First-principles data

SrRuO3 in I4/mcm, +2.4% biaxial strain in the (100) plane
functional: r²SCAN
calculated band gap: 0.00 eV
lab value: unstrained SrRuO3 (phase not stated): band gap = 0 eV (metallic, no gap)

monoclinic MnCr2ZrO8 in Cm, fixed TiCr2MnO8 cell
functional: HSE03
calculated band gap: 1.41 eV

rhombohedral V2HfC2 in R-3m, under uniaxial strain of -1.5% in the [11-20] direction
functional: MVS
calculated band gap: 0.00 eV

VPd3 in Pm-3m, +4.5% uniaxial strain along [001]
functional: LDA
density of states within about 0.2 eV of the Fermi level: 1.224 states/eV per atom
mean Fermi velocity: 2.009 10⁵ m/s
spin polarisation near the Fermi level: 88.02 %
largest spin moment on one atom: 1.246 μB